At the mBEEF level, a carbon dopant on an oxygen site (C_O) in Ru2SrO6 (space group No. 162) (dopant: C, 16.7%) (remark: doubtful: the cells may be in different spin or electronic states, so their differences needn't come from the stated change) shows a computed HOMO-LUMO energy gap ΔEHL of 0.000 eV.
At the DFT-PBEsol level, Ni3WMo2P3 (space group No. 38) shows a formation energy of -0.60 eV per atom.
According to WC, the (100) surface of LaRh2Si2N (space group I4/mmm) (8.0 Å film) (remark: doubtful: it includes the strain energy of another functional's geometry) has a surface energy of 1.99 J/m^2.
According to BEEF-vdW, a (110) film of Y2NiZn (about 10 Å thick, with Sc for the outermost Y) has a near-Fermi-level density of states (DOS, window half-width ≈ 0.2 eV) of 0.847 states/eV per atom.
According to v2-sregTM, RuNb3 (space group No. 223) has a near-Fermi-level density of states (DOS, window half-width ≈ 0.4 eV) of 0.757 states/eV per atom.
According to r2SCAN+SOC, a gold dopant on a platinum site (Au_Pt) (site 3 of 4) in Sn2Pt9Hf (space group No. 123) (1/36 substitution) has a near-Fermi-level density of states (DOS, window half-width ≈ 0.4 eV) of 0.263 states/eV per atom.
At the DFT-HSE06 level, Al2Ga3ScP6 (space group No. 21) shows a volume of 21.4 Å^3/atom.
At the DFT-HSE06 level, Sn substituting for Sb in InGa3N2Sb2 (space group C2) (12.5% Sn) shows a near-Fermi-level density of states (DOS, window half-width ≈ 0.4 eV) of 0.118 states/eV per atom.
At the CAM-B3LYP level, a germanium dopant on a boron site (Ge_B) (site 1 of 6) in B8N3P4As (space group No. 25) (1/32 substitution) shows a computed largest Eg near the Fermi energy of 3.488 eV, a computed HOMO-LUMO energy gap ΔEHL of 3.488 eV, a total spin moment per cell of 1 Bohr magnetons and a highest spin magnetic moment among all atomic sites of 0.194 Bohr magnetons.
At the DFT-HSE06 level, a neutral aluminum vacancy (V_Al) (10-fold site) in Al4CuIr2 (space group No. 166) (49-atom host supercell) shows a near-Fermi-level density of states (DOS, window half-width ≈ 0.4 eV) of 0.188 states/eV per atom.
At the DFT-r2SCAN level, a neutral K vacancy (site 1 of 2) in K4RuN6O12 (space group R-3) (46-atom cell) shows a total spin moment per cell of 1 Bohr magnetons and a highest spin magnetic moment among all atomic sites of 0.265 Bohr magnetons.
At the PBEsol+D3(BJ) level, a sheet of SbTeCl (space group P3m1) (1 layer) shows an effective mass of electrons of 0.14 m_e.
At the rev-vdW-DF2 level, ordered Zr0.75Ti0.25N (space group No. 139) shows a near-Fermi-level density of states (DOS, window half-width ≈ 0.4 eV) of 0.392 states/eV per atom.
According to r2SCAN+D3(BJ)-ATM, the AlCuCa(100) surface (space group No. 62) (d_slab = 10.5 Å) has a surface energy of 1.31 J/m^2.
At the DFT-r2SCAN level, a cerium dopant on a niobium site (Ce_Nb) in niobium monosulfide (space group No. 156) (1/18 substitution) shows a near-Fermi-level density of states (DOS, window half-width ≈ 0.4 eV) of 0.668 states/eV per atom.
According to DFT-HSE06, a silicon dopant on an aluminum site (Si_Al) in purple plague (AuAl2) (1/16 substitution) has a near-Fermi-level density of states (DOS, window half-width ≈ 0.4 eV) of 0.233 states/eV per atom.
At the DFT-r2SCAN level, Al2CoFeMn2 (space group No. 99) (remark: doubtful: the cell isn't fully relaxed) shows a total magnetic moment per atom of 1.86 μB per atom.
At the DFT-PBEsol level, Ca2Ir2InSn3 (space group Cm) shows a near-Fermi-level density of states (DOS, window half-width ≈ 0.4 eV) of 0.408 states/eV per atom.
According to RS-DDH, Cd3ZnTe4 (space group I-42m) has a computed largest Eg near the Fermi energy of 1.447 eV and a computed HOMO-LUMO energy gap ΔEHL of 1.447 eV.
According to HSE12s, FePd2Zn (space group P4/mmm) has a near-Fermi-level density of states (DOS, window half-width ≈ 0.2 eV) of 0.225 states/eV per atom, a spin polarisation near the Fermi level of -21.37 % and a highest spin magnetic moment among all atomic sites of 3.579 Bohr magnetons.
According to r2SCAN+SOC, a tungsten dopant on a mercury site (W_Hg) in α-mercury sulfide (1/12 substitution) has a computed largest Eg near the Fermi energy of 0.320 eV and a computed HOMO-LUMO energy gap ΔEHL of 0.000 eV. In experiments on undoped HgS (P3121), the band gap is 2.1 eV (red form).
At the DFT-PBEsol level, BiCuSr (space group No. 160) shows a C33 of 50.39 GPa, a C44 of 13.90 GPa, a Poisson's ratio (Voigt–Reuss–Hill average) of 0.279, a polycrystalline longitudinal elastic wave velocity vl of 3.145 km s⁻¹, a polycrystalline transverse sound velocity of 1.742 km s⁻¹ and an elastic Debye temperature θD of 191.4 K.
At the AM05 level, Sn2Ba2S3O3 (space group No. 69) (remark: doubtful) shows a near-Fermi-level density of states (DOS, window half-width ≈ 0.4 eV) of 0.336 states/eV per atom.
According to DFT-r2SCAN, the (100) surface of LaRuIrP2 (space group P4/nmm) (4.2 Å film) (remark: doubtful) has a near-Fermi-level density of states (DOS, window half-width ≈ 0.2 eV) of 0.686 states/eV per atom.
According to r2SCAN+rVV10, NbZr3S8 (space group No. 166) has a near-Fermi-level density of states (DOS, window half-width ≈ 0.4 eV) of 0.348 states/eV per atom.
At the DFT (LDA) level, a sheet of ordered Sb2SSe0.5Te1.5 (space group No. 8) (2-layer stack) (remark: doubtful) shows an ionisation energy of 6.02 eV.
At the DFT-PBEsol level, NiPt3AgFe5 (space group No. 25) shows a mass density of 13.07 g/cm^3, a mean distance to the closest neighbouring atom of 2.549 Å, a unit cell dimension a of 2.663 Å, a lattice parameter b of 3.712 Å, a unit-cell parameter c of 13.25 Å and a mean Pt–neighbor distance (12 nearest neighbors) of 2.645 Å.
At the r2SCAN+rVV10 level, the (101) surface of Sc3RuPd2 (space group P4/mmm) (9.2 Å film) (remark: doubtful: it includes the strain energy of another functional's geometry) shows a surface energy of 2.16 J/m^2.
According to optB88-vdW, SnAlMg14 (space group No. 149) has a near-Fermi-level density of states (DOS, window half-width ≈ 0.4 eV) of 0.447 states/eV per atom.
According to DFT-PBEsol, Pd8Rh (space group No. 139) has a C33 of 265.1 GPa, a C44 of 86.57 GPa, a Poisson's ratio (Voigt–Reuss–Hill average) of 0.366, a polycrystalline longitudinal elastic wave velocity vl of 4.938 km s⁻¹, a polycrystalline transverse sound velocity of 2.268 km s⁻¹ and an elastic Debye temperature θD of 312.5 K.
According to r2SCAN+rVV10, ordered TaW0.5Mo0.5P2 (space group No. 187) has a formation energy of -0.78 eV per atom.
At the DFT-PBEsol level, Zn2CdHgAs8 (space group C222) shows a volume of 22.9 Å^3/atom.